Computed values

formula; system; functional; remark; result
SiHF_ads → SiF_ads + H_ads on silicon-terminated tetragonal MoSi2(112); -; r²SCAN+rVV10//rev-vdW-DF2; "not checked against measurements; the surface itself rearranges"; energy of reaction with all species adsorbed separately -0.15 eV
amorphous Si3N4 with 4.3 NH2 and 4.3 NH per nm², carrying the product of Mo(PhEt)2 → Mo(PhEt)* + PhEt; reaction Mo(PhEt)* + H2 → MoH(PhEt·H)*, cell footprint 1.16 nm²; r²SCAN+rVV10; "not checked against measurements; its edge-sharing tetrahedra may be unusually reactive; one patch of a glass that a learned potential made; other bonds change too; the path runs on past a lower product; the precursor's own reaction is doubtful; the reference surface relaxed to a lower form; the slab has a lower form"; final-state energy with products adsorbed, relative to reactants at infinite separation 0.44 eV
formation of adsorbed atomic Al and adsorbed N(CH3)2 from Al(N(CH3)2)* on Mo(111); -; optB88-vdW//rev-vdW-DF2; this method puts whole depositions too far uphill; energy of reaction with all species adsorbed separately -0.03 eV
Rh(111) surface reaction *Rh(acac)3 → *Rh(acac)2 + *acac; acac: acetylacetonate; rev-vdW-DF2; this method puts whole depositions too far uphill; energy of reaction with all species adsorbed separately -1.30 eV
amorphous SiO2 surface with an OH density of 4.1 nm⁻²; "reaction [C2H3O2]* + MoO2Cl2 → Cl* + [C2H3O2]MoO2Cl at a full inhibitor layer of acetic acid (bound by AcOH + OH* → C2H3O2* + H2O; 3.4 per nm²), cell footprint 1.45 nm²"; r²SCAN+rVV10; "not checked against measurements; one patch of a glass that a learned potential made; the slab has a lower form"; energy of the separated products relative to the separated reactants 0.30 eV
amorphous HfO2 surface with an OH density of 6.7 nm⁻²; reaction OH* + BuNH2 → C4H10N* + H2O (BuNH2 = butylamine), cell footprint 1.19 nm²; ωB97M-V//r²SCAN+rVV10; "not checked against measurements; one patch of a glass that a learned potential made"; "final-state energy with products adsorbed, relative to reactants at infinite separation -0.28 eV; energy of the separated products relative to the separated reactants 0.47 eV; desorption energy of the gaseous by-product 0.76 eV"
the reaction Ru(hfac)2(CO)* → Ru(hfac)2* + CO* on Ru(0001); hfac: hexafluoroacetylacetonate; optB88-vdW//rev-vdW-DF2; this method puts whole depositions too far uphill; energy of reaction with all species adsorbed separately -0.26 eV
hydroxylated α-Al2O3(0001), with 15.3 bridging OH per nm²; "reaction O-SiMe3* + H2O → O-H* + SiMe3(OH) (inhibitor's displacement; following O-H* + SiMe3(NMe2) → O-SiMe3* + HNMe2; the grafted Si is bonded to one O of the surface), 1.37 nm² cell"; ωB97M-V//r²SCAN+rVV10; "not checked against measurements; other bonds change too"; "overall reaction energy, from separated reactants to separated products 0.24 eV; E(adsorbed products) − E(separated reactants), before desorption -0.61 eV; desorption energy of the gaseous product 0.85 eV"
W(110) with 8.0×10¹⁴ cm⁻² F adsorbed on the terrace; etch step *WOF + *F → WOF2(g) (the W is an adatom, and takes F from the terrace), simulation cell with a 1.13 nm² cross-section parallel to the surface; rev-vdW-DF2//r²SCAN+rVV10; "not checked against measurements; other bonds change too; the product is barely a minimum"; reaction energy to the adsorbed products, before desorption 0.81 eV
the reaction Al(N(CH3)2)3I* → Al(N(CH3)2)2I* + N(CH3)2* on Al-terminated γ-TiAl(110); -; rev-vdW-DF2; this method puts whole depositions too far uphill; energy of reaction with all species adsorbed separately -0.67 eV
step in which adsorbed CHCHCHCHCC and adsorbed O react to give adsorbed CCHCHCHCC and adsorbed OH on Cu(111); -; r²SCAN+rVV10//rev-vdW-DF2; not checked against measurements; energy of reaction with all species adsorbed separately -0.42 eV
reaction cyclo[CH2CHCHCHCHCH]* → C6H6* + H* on N/Ti-terminated TiN(100); -; RPBE//rev-vdW-DF2; not checked against measurements; energy of reaction with all species adsorbed separately -0.10 eV
step in which adsorbed CH2C(O)CCO and adsorbed O react to give adsorbed CHC(O)CCO and adsorbed OH on Ir(211); -; RPBE//rev-vdW-DF2; not checked against measurements; energy of reaction with all species adsorbed separately 0.06 eV
Pt(111) with 0.9×10¹⁴ cm⁻² Cl adsorbed on the terrace; etch step *PtCl + *Cl → PtCl2(g) (the Pt is an adatom, and takes Cl from the terrace), simulation cell with a 1.07 nm² cross-section parallel to the surface; rev-vdW-DF2//r²SCAN+rVV10; "not checked against measurements; its electronic state is in doubt; the open-shell product is less sure"; "overall reaction energy to the desorbed products 3.13 eV; product desorption energy 3.05 eV; E_des of the product from its lowest-energy adsorbed state found 3.32 eV"
a-Si2N2O with coverages of 1.7 nm⁻² for NH2, 3.4 nm⁻² for OH and 3.4 nm⁻² for NH; etch step (*NH)2(*O)SiF + H2O(g) → (*NH)(*O)SiF(OH) + *NH2 (H2O breaking the Si-N back bond), 1.18 nm² cell, at the silicon atom that initially has bonds of 1.59 Å to fluorine, 1.64 Å to oxygen and 1.69 and 1.71 Å to nitrogen and loses the 1.71 Å bond; RPBE//r²SCAN+rVV10; "not checked against measurements; its edge-sharing tetrahedra may be unusually reactive; one patch of a glass that a learned potential made; one site of one small amorphous model; the surface is metastable, as it has a lower form"; ΔE_rxn from isolated reactants to product -0.35 eV
decomposition of chemisorbed or physisorbed CH3C(CH2)OH to surface-bound CH3C(CH)OH and H on Al/Co-terminated CoAl(110); -; RPBE//rev-vdW-DF2; not checked against measurements; energy of reaction with all species adsorbed separately -0.33 eV
CH3NH2* → CH3* + NH2* on TaN(10-11) (ε phase, N-term.); -; r²SCAN+rVV10//rev-vdW-DF2; not checked against measurements; energy of reaction with all species adsorbed separately -1.59 eV
COH* dissociation to CO* + H* on Si-terminated IrSi(011) (cell axes ordered b < a < c); -; optB88-vdW//rev-vdW-DF2; not checked against measurements; energy of reaction with all species adsorbed separately -0.99 eV
reaction Ti(CH3CH(CH3)O)4* → Ti(CH3CH(CH3)O)3* + CH3CH(CH3)O* on Si-terminated C49-TiSi2(021) (axes a < c < b); -; rev-vdW-DF2; this method puts whole depositions too far uphill; energy of reaction with all species adsorbed separately -0.75 eV
cyclo[C(CH2CH3)(SiH3)CHCHCHCH]* decomposition to (EtCp)* and SiH3* over Ni-terminated δ-Ni2Si(100) (indexed with b < a < c); -; RPBE//rev-vdW-DF2; not checked against measurements; energy of reaction with all species adsorbed separately -0.56 eV
Si(111), with one H on each top Si atom; "etch step (*Si)2SiCl2 + Cl(g) → (*Si)SiCl3 + *Si• (Cl• breaking the Si-Si back bond; once the site has reacted with 1 HCl), 1.15 nm² cell"; RPBE//r²SCAN+rVV10; "not checked against measurements; the path was followed in a higher electronic state; without the halogen atom's spin-orbit coupling"; reaction energy referenced to the separated reactants -1.41 eV
CH3N(CH)CHCN(CH3)CH3* → CH3N(CH)CHCN(CH2)CH3* + H* on Co(0001); -; r²SCAN+rVV10//rev-vdW-DF2; "not checked against measurements; its magnetic state may differ from rev-vdW-DF2's"; energy of reaction with all species adsorbed separately -0.10 eV
the reaction CH2CCHCCH2* → CH2CCHCCH* + H* on Al/Ni-terminated NiAl(110); -; RPBE//rev-vdW-DF2; not checked against measurements; energy of reaction with all species adsorbed separately 0.31 eV
scission of chemisorbed CH2NH into adsorbed CHNH and adsorbed H on CsCl-type RuSi(110) with Ru/Si termination; -; r²SCAN+rVV10//rev-vdW-DF2; not checked against measurements; energy of reaction with all species adsorbed separately 0.26 eV